Simulation summary

Pd6CuAs (palladium copper arsenide) (I4/mmm) / PBEsol / density of states within about 0.2 eV of the Fermi level: 0.593 states/eV per atom / shear modulus (Hill average): 48.77 GPa / Young's modulus (Hill average): 134.8 GPa / elastic constant C11: 256.7 GPa / elastic constant C12: 128.5 GPa / elastic constant C13: 181.6 GPa
intermetallic Sr2Pd3CuZn4 (P-4m2), Au atom occupying a Zn lattice site (site 3 of 3), 25% Au doping / PBEsol / density of states within about 0.4 eV of the Fermi level: 0.346 states/eV per atom
ordered ZnSn0.5Ge0.5S3 (R3) / rev-vdW-DF2 / volume: 20.4 Å³ per atom
Cu2ZnSiSe3Te (Cm), Hg atom occupying a Cu lattice site, substitution level 1/8 / PBEsol (remark: doubtful) / substitution energy: 1.01 eV
BaRh6Si4 (barium rhodium silicide) (P-6m2), Sn atom occupying a Si lattice site (9-fold site), 25% Sn doping / r²SCAN / density of states within about 0.4 eV of the Fermi level: 0.360 states/eV per atom
Nb2MoSi2 (niobium molybdenum silicide) (P4/mbm), W atom occupying a Mo lattice site, substitution level 1/6 / PET-OMat-S (machine-learned potential) / substitution energy: 0.32 eV
Mg2CuNiGe2 (magnesium copper nickel germanide) (Ibam), (010) face, 18.5 Å slab / r²SCAN / work function: 3.70 eV
intermetallic Ca4Pd3PtIn2 (P1) / r²SCAN / density: 6.574 g/cm³ / mean distance to the nearest neighbour: 2.828 Å / lattice constant a: 5.715 Å / lattice constant b: 5.811 Å / lattice constant c: 8.150 Å / mean distance from Pt to its 10 nearest neighbours: 2.993 Å
K2AgVSe4 (potassium silver vanadium selenide) (Fddd), (100) face, 5.9 Å slab / HSE06 / largest spin moment on one atom: 2.151 μB
EuPt2Si2 (europium platinum silicide) (C2/m), Sb atom occupying a Si lattice site, substitution level 1/12 / r²SCAN / density of states within about 0.4 eV of the Fermi level: 1.176 states/eV per atom / spin polarisation near the Fermi level: -0.20 % / largest spin moment on one atom: 6.775 μB
intermetallic DyPtGa (Pnma), (001) face, 3.8 Å slab / PET-OMat-S (machine-learned potential) / surface energy: 1.11 J/m²
gamma-palladium(II) chloride, atomically thin sheet, layer count 1 / rev-vdW-DF2 / electron affinity: 5.71 eV
Sc3Ti2TaN6 (scandium titanium tantalum nitride) (C2/m) / HSEsol / density of states within about 0.4 eV of the Fermi level: 0.264 states/eV per atom
RbGeF2Cl (P21/m), (010) face, 18.0 Å slab / optB88-vdW / calculated band gap: 3.65 eV
Rb2MnHgCl6 (rubidium manganese mercury chloride) (Fm-3m), (100) face, 7.2 Å slab / LDA (remark: not the ground state; doubtful: the run may have ended in a false, metastable or unconverged electronic or spin state) / electron affinity: 5.15 eV
ordered LiYI0.5Br3.5 (Cm) / DD-PBE0 / calculated band gap: 4.74 eV